Calculated properties

With optB88-vdW//rev-vdW-DF2, we obtain for the bond scission of adsorbed MoO2Br2 that gives MoOBr2* and O* on molybdenum (111) (remark: this method puts whole depositions too far uphill) a reaction energy with each species adsorbed separately of -0.01 eV. With RPBE//r²SCAN+rVV10, we obtain for the reaction Ta(NMe2)5 → Ta(NMe2)4* + NMe2* (Ta(NMe2)5 = pentakis(dimethylamido)tantalum) on W (110), bare (slab cell with a surface area of 1.13 nm²) (remark: not checked against measurements) an energy of the adsorbed products relative to the separated reactants, with surface annealing of -0.12 eV. With rev-vdW-DF2, we obtain for MoO2Cl* → MoO2* + Cl* on the Si-terminated tetragonal MoSi2(112) surface (remark: this method puts whole depositions too far uphill; the surface itself rearranges) a reaction energy with each species adsorbed separately of -0.28 eV. With RPBE//rev-vdW-DF2, we obtain for the reaction Ti(CH3NCH2)(N(CH3)2)3* → Ti(N(CH3)2)3* + CH3NCH2* on Si-terminated TiSi(210) (axes b < c < a) (remark: this method puts whole depositions too far uphill) a reaction energy with each species adsorbed separately of -1.12 eV. Calculations on the bond scission of adsorbed CH3CO that gives CH2CO* and H* on rhodium (111) with r²SCAN+rVV10//rev-vdW-DF2 (remark: not checked against measurements; the slab's lower magnetic state isn't used) yield a reaction energy with each species adsorbed separately of 0.04 eV. Calculations on the reaction [C4H9S]* + Ru(EtCp)2 → EtCp* + [C4H9S]Ru(EtCp) (Ru(EtCp)2 = bis(ethylcyclopentadienyl)ruthenium) at a full inhibitor layer of butanethiol (bound by BuSH → C4H9S* + ½ H2; 6.1 per nm²), less one molecule per cell, on Cu (111), bare (slab cell with a surface area of 1.48 nm²) with rev-vdW-DF2//r²SCAN+rVV10 (remark: not checked against measurements) yield a ΔE_rxn (separated reactants → separated products) of 2.68 eV. With RPBE//rev-vdW-DF2, we obtain for *NH3 → *NH2 + *H on TaSi2(10-12) (Si-terminated) (remark: not checked against measurements) a reaction energy with each species adsorbed separately of -0.50 eV. With RPBE//rev-vdW-DF2, we obtain for CH3C(CH2)N* + O* -> CH3C(CH)N* + OH* on Ni (111) (remark: not checked against measurements) a reaction energy with each species adsorbed separately of 0.27 eV. With ωB97M-V//r²SCAN+rVV10, we obtain for the reaction N-H* + AlHMe2 → N-AlMe2* + H2 (AlHMe2 = hydridodimethylaluminium) on amorphous Si3N4 with 4.3 NH2 and 4.3 NH per nm² (1.16 nm² cell) (remark: not checked against measurements; its edge-sharing tetrahedra may be unusually reactive; one patch of a glass that a learned potential made; the slab has a lower form) a ΔE_rxn (separated reactants → separated products) of -2.03 eV. Calculations on the reaction MoCl5 → MoCl4* + Cl* at a full inhibitor layer of (dimethylamino)trimethylsilane (bound by SiMe3(NMe2) → SiC3H9* + C2H6N*; 1.3 per nm²) on bare C54-phase TiSi2(001) (slab cell with a surface area of 1.57 nm²) with r²SCAN+rVV10 (remark: not checked against measurements; other bonds change too; the slab has a lower form) yield a reaction energy to the adsorbed products, relative to the separated reactants of -6.24 eV. With r²SCAN+rVV10, we obtain for the reaction O-H* + Hf(OiPr)4 → O-Hf(OiPr)3* + iPrOH (Hf(OiPr)4 = tetraisopropoxohafnium) at a full inhibitor layer of bis(dimethylamino)dimethylsilane (bound by SiMe2(NMe2)2 + H* → SiC4H12N* + C2H7N; 2.1 per nm²) on OH-terminated amorphous SiO2 (4.1 OH nm⁻²) (slab cell with a surface area of 1.45 nm²) (remark: not checked against measurements; one patch of a glass that a learned potential made; the slab has a lower form) a reaction energy to the adsorbed products, relative to the separated reactants of -0.90 eV. Calculations on the reaction AlH(Cp)* → AlH* + (Cp)* on Al/Sc-terminated Al3Sc(111) with rev-vdW-DF2 (remark: this method puts whole depositions too far uphill) yield a reaction energy with each species adsorbed separately of -0.47 eV. With r²SCAN+rVV10//rev-vdW-DF2, we obtain for the reaction SiH3N(CH3)2* → SiH2N(CH3)2* + H* on Co/Si-terminated CoSi(100) (remark: not checked against measurements; the slab's lower magnetic state isn't used) a reaction energy with each species adsorbed separately of -0.38 eV. With RPBE//rev-vdW-DF2, we obtain for the reaction CH2* → CH* + H* on Al/Ir-terminated IrAl(110) (remark: not checked against measurements) a reaction energy with each species adsorbed separately of -0.16 eV. With r²SCAN+rVV10, we obtain for the reaction C (adatom) + Si (top layer) → C (top layer) + Si (adatom) (an adatom's exchange into the top layer) on clean Si(001)-(2×1) surface, ε_xx = ε_yy = +1.5% (lateral cell area of 2.44 nm²) (remark: not checked against measurements; a bare dimer is flat rather than buckled in some state; on this stretched face a flat dimer may be lower) an E_rxn of -0.42 eV. Calculations on the reaction Si-C + H2O → Si-OH + H-C of one molecule with one Si-C bond in amorphous Si40O40N18C10H14 cell representing SiOCN with 11 at.% H (lowest value found among bonds of this type) with r²SCAN+rVV10 (remark: this method missed its lab check on reaction energies; the glass is a bond-switching model) yield a ΔE_rxn (vs. free molecule + empty glass, negative = favourable) of -3.13 eV. With r²SCAN+rVV10//rev-vdW-DF2, we obtain for the reaction HMe-amd* → Me-amd* + H* on Ni/Si-terminated NiSi(111) (HMe-amd: N,N'-dimethylacetamidine, Me-amd: N,N'-dimethylacetamidinate) (remark: not checked against measurements) a reaction energy with each species adsorbed separately of -0.37 eV. Calculations on the reaction InMe3 → InMe2* + Me* (InMe3 = trimethylindium) on amorphous HfO2 with 6.7 OH per nm² (1.19 nm² cell) with r²SCAN+rVV10 (remark: not checked against measurements; one patch of a glass that a learned potential made) yield a reaction energy to the adsorbed products, relative to the separated reactants of -1.05 eV. Calculations on the bond scission of adsorbed CH3CH2CH2CH3 that gives CH3CH2CH2CH2* and H* on ruthenium (10-15) with rev-vdW-DF2 (remark: not checked against measurements) yield a reaction energy with each species adsorbed separately of -0.33 eV. With r²SCAN+rVV10, we obtain for the etch step *TiF + *F → TiF2(g) (the Ti is an adatom, and takes F from the terrace) on Ti(0001) with 7.6 F per nm² on its terrace (1.19 nm² cell) (remark: not checked against measurements; r2SCAN+rVV10's magnetism here may be an artefact; the initial surface has a lower form) a reaction energy with the products still adsorbed of 0.36 eV and a reaction energy to the most stable adsorbed product state found of 0.16 eV. With optB88-vdW//rev-vdW-DF2, we obtain for CCCHCC(a) → CHCC(a) + C2(a), NiAl(110), Al/Ni termination (remark: not checked against measurements) a reaction energy with each species adsorbed separately of 0.31 eV. With r²SCAN+rVV10, we obtain for the reaction O-H* + MoO2Cl2 → O-MoO2Cl* + HCl at a full inhibitor layer of hexamethyldisilazane (bound by SiMe3(NHSiMe3) + H* → SiC3H9* + SiC3H11N; 2.7 per nm²) on OH-terminated amorphous Al2O3 (7.2 OH nm⁻²) (slab cell with a surface area of 1.11 nm²) (remark: not checked against measurements; one patch of a glass that a learned potential made; the slab has a lower form) a ΔE_rxn (separated reactants → separated products) of 0.27 eV. Calculations on the reaction Al(Me-amd)(CH3)* → Al(Me-amd)* + CH3* on Al-terminated θ-CuAl2(001) (Me-amd: N,N'-dimethylacetamidinate) with r²SCAN+rVV10//rev-vdW-DF2 (remark: this method puts whole depositions too far uphill) yield a reaction energy with each species adsorbed separately of 0.47 eV. Calculations on the dissociation of adsorbed C2H5 into adsorbed CH3 and CH2 on the Si-terminated CoSi2(111) surface with rev-vdW-DF2 (remark: not checked against measurements) yield a reaction energy with each species adsorbed separately of 0.17 eV.